compound & space group & theory & result \\
\hline
Rh$_2$Ni & Immm & r2SCAN & cell volume per atom 12.8 Å^3/atom \\
PtMgCl$_4$ & Cmmm & r2SCAN & E$_{form}$ -1.22 eV atom⁻¹ \\